We ran r²SCAN-D4/SMD//B3LYP-D4 on the aqueous-phase silicon–carbon bond oxidation of Si(OSiH$_{3}$)(OH)$_{2}$-CH$_{3}$ (a model cluster for a low-dielectric-constant organosilicate) with H$_{2}$O$_{2}$ as the oxidant (3 further explicit waters, etchant at 1 mol/L, multistep oxidation) (remark: this method missed its lab check) and found that its activation free energy at 25 °C (largest rise from the reactants or any earlier minimum) is 113.6 kJ mol⁻¹ and its log₁₀(k$_{TST}$/s⁻¹) per bond (25 °C, [etchant] = 1 M) is -7.1.
When an interstitial C atom close to the interface between SiO$_{2}$ and 4H-SiC(11-20) (0.7 Å into the amorphous SiO2 from interface 2, bonded to 1 C + 1 O at charge +2, bonded to 1 C + 1 O + 1 Si at charge -2) is calculated with hybrid DFT (HSE06) (remark: one site in one model; a metastable level; this method missed its lab check), the +2/+1 trap level above the valence band edge of 4H-SiC is 1.72 eV, the E$_{C}$ − ε(+2/+1) of 4H-SiC is 1.41 eV, the +2/+1 CTL referenced to the VBM of amorphous SiO$_{2}$ is 3.84 eV, the energy from the +2/+1 transition level up to the amorphous SiO$_{2}$ CBM is 3.63 eV, the +1/0 trap level above the valence band edge of 4H-SiC is 0.34 eV and the E$_{C}$ − ε(+1/0) of 4H-SiC is 2.80 eV.
We ran G0W0@ωB97X-D3(BJ)//ωB97X-D3(BJ) on gaseous Si(SH)3 (name: tris(sulfanyl)silicon) (remark: not checked against measurements) and found that its binding energy of occupied level 1, counted from the highest, with levels of like energy grouped is 8.0 eV, its binding energy of occupied level 2, counted from the highest, with levels of like energy grouped is 10.1 eV, its binding energy of occupied level 3, counted from the highest, with levels of like energy grouped is 10.3 eV, its binding energy of occupied level 4, counted from the highest, with levels of like energy grouped is 10.5 eV, its binding energy of occupied level 5, counted from the highest, with levels of like energy grouped is 10.9 eV and its binding energy of occupied level 6, counted from the highest, with levels of like energy grouped is 11.9 eV.
We ran hybrid DFT (HSE06) on the point defect $\mathrm{C_{O}}$ in ordered Hf$_{0.5}$Zr$_{0.5}$O$_{2}$ (Pc) (on the O site with 2 Hf + 2 Zr neighbours at a mean 2.19 Å, net spin 0 μB at charge +2 and 1 μB at charge +1, in a metastable form at charge +1) (remark: it has rearranged away from the named sites; one charge is never the lowest (negative U); the host also self-traps holes; such energies were too low in their lab check) and found that its E$_{em}$^vert (h⁺ capture, initial q = +1) is 3.30 eV and its Franck-Condon photoionization energy for hole release from charge +2 is 5.39 eV.